First-principles data

When the point defect Mo_i in m-HfO2 (spin state with total moment 1 μB for defect charge +5 and 2 μB for defect charge +4) is calculated with r²SCAN (remark: the spin is unsure; an unsure charge correction; such values missed their lab check), the spectral width of the emission at T = 0 K (e⁻ capture, initial q = +5) is 0.51 eV.